[LAK on r2SCAN geometries] amorphous indium zinc oxide with an atomic In:Zn ratio of 1:5, Zn atom (bonded to 5 O; to 4 O without the defect; 2.58 Å from the defect) at interstitial H (charge +1; as a hydroxyl; nearest metals Zn at 2.4 Å, Zn at 2.5 Å, Zn at 2.5 Å, Zn at 2.6 Å and Zn at 2.6 Å) (remark: such values missed their lab check; a learned potential made the glass; includes a lasting rearrangement of the glass): ⁶⁷Zn quadrupolar coupling constant C_Q = -14.0 MHz
[ωB97M-V//ωB97X-D3(BJ)] gas-phase dissociation Ti(CH2tBu)Cl3 → TiCl3 + CH2tBu (remark: not checked against measurements): bond dissociation energy at 0 K = 2.03 eV
[PBEsol on HSE06 geometries] diamond cubic Si (Fd-3m), B on Si's site next to Se on Si's site, charge 0, spin 1/2, about Cs symmetry, nucleus: Si with 4 Si at 2.36 to 2.37 Å, 8.09 Å from the atom with the most spin (remark: probably depends on the cell's size): spin density integrated over the atom's Voronoi cell = 0.005 electrons
[RPBE//rev-vdW-DF2] reaction NiCp(NO)* → Ni(Cp)* + NO* on Ni/Si-terminated NiSi(111) precovered with 1.9 (Cp) per nm², slab cell with a surface area of 1.54 nm² (remark: the clean surface's cell may differ in width): TS energy shift, covered minus clean surface, gas-referenced = 0.30 eV
[r2SCAN+rVV10] α-cristobalite SiO2(101) with 4.9 single silanols per nm², band of the bend of OH bonded to Hf and Si (one mode per cell) at the reacting site before the step O-HfCl3* + MeOH → O-HfCl2(OMe)* + HCl (earlier: HfCl4 binds at O-H and loses Cl as HCl), 1.6 nm² cell (remark: not checked against measurements): IR band intensity per simulation cell (electric field along the surface normal) = 110 km/mol
[r2SCAN+rVV10] perovskite BaTiO3 with 2 Y for Ba and 2 Al for Ti in 8 formula units, one quasi-random cell, stress-free, space group Cm, pseudocubic axes a ≤ b ≤ c (remark: not checked against measurements; includes local shifts around the defects): average polar displacement of Ti along a = 0.025 Å, average polar shift of Ti in the b direction = 0.025 Å, average polar shift of Ti in the c direction = 0.131 Å
[PBEsol on r2SCAN geometries] an extra Ge atom in amorphous W64B20N16, relaxed from the largest voids, mean over sites (remark: not checked against measurements; a learned potential made the glass; the glass settled further at some sites): solution energy with bulk germanium as the reference state = 0.61 eV
[transition-state theory with Eckart tunneling on ωB97M-V//ωB97X-D3(BJ)] the gas-phase ligand exchange BBr3 + SiH2Cl2 → BHBr2 + SiHBrCl2 (remark: not checked against measurements): base-10 logarithm of the high-pressure-limit probability of reaction per collision at 100 °C = -17.0, base-10 logarithm of the high-pressure-limit probability of reaction per collision at 200 °C = -14.6, base-10 logarithm of the high-pressure-limit probability of reaction per collision at 300 °C = -13.1, base-10 logarithm of the high-pressure-limit probability of reaction per collision at 400 °C = -11.9
[RPBE//rev-vdW-DF2] reaction Ni(Me-amd)2* + O* → Ni(Me-amd)* + CH3NC(CH3)(O)NCH3* on Ni(111), Me-amd: N,N'-dimethylacetamidinate (remark: this method puts whole depositions too far uphill): ΔE of reaction with adsorbates at infinite separation = 0.76 eV
[optB86b-vdW on r2SCAN geometries] TiSi2 (Cmcm), vacancy-mediated Ti self-diffusion, self-diffusion, a < c < b, rich-limit chemical potentials set by the elements or zero vacancy formation energy, without competing phases (remark: the same calculation in r2SCAN missed its lab check; an upper bound; diffusion in real samples may be far faster): activation energy of diffusion with equilibrium vacancies, Ti-rich = 8.14 eV, activation energy of diffusion with equilibrium vacancies, Si-rich = 6.44 eV
[r2SCAN+rVV10 with HSE06 band edges + a polaron self-interaction correction] Mg3CdTe4 (P-43m), As on Te's site, an ordered alloy, in the growth that favours it most, with chemical potentials relative to the elements of -0.09 eV for As and -0.81 eV for Te (remark: not checked against measurements): formation energy at the VBM for charge state 0 = 1.22 eV
[rev-vdW-DF2] splitting of adsorbed Si3H8 into adsorbed SiH3SiHSiH3 and one hydrogen adatom on Si-terminated TaSi2(10-12) with silicon predeposited at an areal density of 11.8 atoms/nm², slab cell with a surface area of 1.53 nm² (remark: this method missed its lab check on clean surfaces' barriers; it binds differently on the clean surface): TS energy shift, covered minus clean surface, gas-referenced = 0.68 eV